SrPd3Be2 (space group P6/mmm) by r2SCAN => average volume per atom 15.7 Å^3/atom
orthorhombic Br7CsGaSb (space group Pnma) by r2SCAN+rVV10 => net magnetization 0.00 μB/atom
orthorhombic BiHgKSe3 (space group Cmcm) by r2SCAN+rVV10 => net magnetization 0.00 μB/atom
hexagonal COsTc2 (space group P63/mmc) by r2SCAN => net magnetization 0.00 μB/atom
hexagonal Li2MgN3Ni3 (space group P-62m) by r2SCAN => net magnetization 0.00 μB/atom
InPaO4 (space group R-3m) by r2SCAN => average volume per atom 12.5 Å^3/atom
rhombohedral Cu2HgSr2 (space group R-3m) by PBEsol => average volume per atom 26.5 Å^3/atom
trigonal LiS2Sc (space group P3m1) by r2SCAN => heat of formation -1.99 eV atom⁻¹
monoclinic ClO4Ta (space group P21/m) by r2SCAN, of the electrons alone, at long wavelengths => birefringence 0.553, refr. index 2.035
MgSnF4 (space group P-1) by HSE06 => theoretical E_gap 4.57 eV
hexagonal GaInP3Rb3 (space group P-6) by r2SCAN+rVV10 => net magnetization 0.00 μB/atom
Y5Rh3 (space group P63/mcm) by r2SCAN => rms electron velocity at the Fermi level 2.38 10⁵ m/s
MnNiGe (space group F-43m) by r2SCAN => ρ_calc 7.12 g/cm³, cohesive energy E_c 4.17 eV atom⁻¹, D(E_F) 0.49 per eV per atom
rhombohedral Hf2W3Zn (space group R-3m) by a learned potential, on a structure that the potential relaxed and DFT didn't => volume of the MLFF-optimized structure without DFT optimization 17.58 Å^3/atom, E_f (MLIP energy and geometry, not DFT-relaxed) -0.015 eV atom⁻¹, MLP-predicted formation energy with respect to competing phases for a structure relaxed by the MLP only, without DFT 150 meV atom⁻¹
MgPdIn (space group F-43m) by PBEsol => theoretical E_gap 0.00 eV
cubic C6Cs2N6OsZn (space group Fm-3m) by r2SCAN+rVV10 => heat of formation -0.27 eV atom⁻¹
NaLiGa2Te4 (space group I-4) by r2SCAN+rVV10 => mean refractive index change per unit pressure 13.26 10⁻³ per GPa, stress-optical constant C_max 131.6 per TPa, maximum acousto-optical figure of merit n⁶p²/(ρv³) for longitudinal sound waves 32.05 10⁻¹⁵ s³/kg, highest value of the Brillouin figure n⁷p²/(ρv) 504.4 10⁻⁹ m² s/kg
tetragonal AgGaLa (space group I41md) by r2SCAN => average volume per atom 25.1 Å^3/atom
rhombohedral NaO8Pa3 (space group R-3m) by optB86b-vdW => average volume per atom 13.8 Å^3/atom
tetragonal GeLaRuSi2 (space group I4mm) by r2SCAN => theoretical E_gap 0.00 eV
orthorhombic CaCuGa (space group Imm2) by r2SCAN => net magnetization 0.00 μB/atom
tetragonal Ga2LuMg2 (space group I4/mmm), element: Lu by PBEsol, harmonic => softest optical mode frequency at q = 0 in GGA-PBEsol (negative if unstable) 89 cm-1, highest Γ-point phonon frequency without LO-TO splitting (PBEsol) 317 cm-1, lowest cell-doubling zone-boundary phonon frequency from PBEsol (imaginary frequencies given as negative) 55 cm-1, largest imaginary phonon frequency from PBEsol (shown as negative, 0 if none) 0 cm-1, highest phonon frequency calculated with PBEsol 331 cm-1, average phonon frequency (PBEsol) 162 cm-1
monoclinic F4RbSb (space group P21/m) by r2SCAN => heat of formation -2.74 eV atom⁻¹
tetragonal Ge2Rh2Y (space group I4/mmm) by PBEsol => electrical resistivity at 300 K 26.7 μΩ-cm
orthorhombic AgAlZn (space group Pnma) by r2SCAN => bulk modulus 98 GPa, modulus of rigidity (G) 57 GPa, elastic modulus (E) 143 GPa
LiNi2FeO4 (space group I4/mmm) by HSE06 => heat of formation -1.70 eV atom⁻¹
simmonsite (AlF6LiNa2) by PBE0 => net magnetization 0.00 μB/atom
rhombohedral NSSc2 (space group R-3m) by r2SCAN => average volume per atom 14.3 Å^3/atom
Y2Cl3 (space group C2/m) by r2SCAN+rVV10 => static dielectric constant ε_0 9.8
KAs4O6Cl (space group P6/mmm) by HSE06 => theoretical E_gap 4.67 eV
SrLa2Sn (space group P4/mmm) by r2SCAN => average volume per atom 34.1 Å^3/atom
tetragonal AsLaRh (space group I41md) by r2SCAN => lowest principal value of ρ_e-ph at 300 K from the r2SCAN functional 73.29 μΩ-cm